First-principles data

Compound, Symmetry, System, Functional, Remark, Result
reaction Co(iPr-amd)2(g) + SiH3CH3(g) → CoSi(s) + 4 CH3CCH(g) + 2 CH3CN(g) + 1/2 C2H4(g) + 8 H2(g) + N2(g), -, "iPr-amd: N,N'-diisopropylacetamidinate", optB88-vdW//rev-vdW-DF2, "this method missed its lab check, putting depositions too far uphill", "ΔE_rxn (electronic) 12.10 eV; Gibbs reaction energy at 200 °C, all gases at 1 bar each 0.61 eV; Gibbs reaction energy at 300 °C, all gases at 1 bar each -1.36 eV; Gibbs reaction energy at 400 °C, all gases at 1 bar each -3.34 eV"
elementary step CH2* + O* → CH* + OH* on Ir(100), -, -, rev-vdW-DF2, -, "stretched C-H bond length in the TS geometry (bond breaking) 1.33 Å; H–O distance in the transition state, forming bond 1.27 Å; magnitude of the TS imaginary frequency with the slab atoms held fixed 1435 cm-1; net Bader charge on the adsorbate in the activated complex -0.82 e; zero-point vibrational energy correction to the forward reaction barrier -0.14 eV"
clean GaAs(110) slab, -, "C atom (bonded to 3 H and Al; C-Al 1.95 Å) of intact adsorbed AlMe2Cl, coverage 0.74 per nm²", PBEsol ΔSCF on r²SCAN+rVV10 geometries, "its lab check passed, but had no case like this", BE(C 1s) relative to E_vac of the surface prior to adsorption (single-line experimental calibration) 288.28 eV
bilayer of GaSe-type GaInS2 (S-Ga-In-S from the bottom) on HfSe2 in AbC CaaC stacking, -, "sites lettered from the bottom, anions in capitals, strained to a common lattice", r²SCAN+rVV10, not checked against measurements, energy relative to AbC AbbA stacking 78.28 meV per unit cell; interlayer separation measured between the facing planes of atoms 3.776 Å; electrostatic potential step Δφ across the slab (vacuum above minus below) -283.5 mV
ferroelectric orthorhombic hafnium(IV) oxide, -, "Ta substituting for Hf paired with Mg substituting for Hf (TaHf–MgHf), in its lowest form at each charge", DFT-r2SCAN, not checked against measurements, "relaxation volume at charge -1, Fermi level at the top of the valence band -1.7 Å^3; relaxation volume ΔV_rel of the -1 charge state, Fermi energy at the conduction band edge -3.5 Å^3; change in formation energy per unit tensile biaxial strain in the (001) plane for charge state -1 with the Fermi level at the valence band maximum 53 meV/%; dE^f/dε under [100] uniaxial tension, charge state -1, EF = EV 29 meV/%"
the gas-phase ligand exchange SiH3N(CH3)2 + TiCl4 → SiH2ClN(CH3)2 + TiHCl3, -, -, ωB97X-D3(BJ), -, "Si–H bond distance (reacting bond, first reactant) 1.49 Å; Mayer bond index for the Si-H bond that reacts in the first reactant 0.95; Hirshfeld partial charge on the Si atom of the first reactant 0.34 e; length of the reacting Ti–Cl bond in the second reactant 2.16 Å; Mayer bond order of the reacting Ti-Cl bond in the second reactant 1.20; Ti Hirshfeld charge (reactant 2) 0.42 e"
Ge4Se3S, "P-1, no. 2", "gadolinium replacing germanium, an ordered alloy, on the 2i site with 1 S + 2 Se neighbours at a mean 2.53 Å, with the pure elements as reservoirs", r²SCAN+rVV10 with HSE06 band edges, not converged with the cell's size; the guest's 4f shell is frozen; not checked against measurements, ΔHf (EF = E_VBM + Eg/2) -3.89 eV; lowest-formation-energy charge state at midgap 1 e
"CHCCH(a) → CHC(a) + CH(a), HfN(100), Hf/N termination", -, -, r²SCAN+rVV10//rev-vdW-DF2, the same calculation in rev-vdW-DF2 missed its lab check; the saddle is mainly another motion than the bond's breaking, energy barrier for the surface reaction from the adsorbed initial state 2.37 eV